First-principles data

Task: estimate the r2SCAN result for RhIrSrB2 (P2/c) (superlattice with 2/2 periodicity).
Answer: average distance from Ir to its 4 nearest neighbors 2.124 Å and average distance from Rh to its 4 nearest neighbors 2.131 Å